Calculated properties

| Compound | Symmetry | System | Theory | Volume per atom [Å³ per atom] |
|---|---|---|---|---|
| orthorhombic GeSi2O6 | C222, No. 21 | +2.4% (100) biaxial strain | GGA-PBEsol | 15.0 |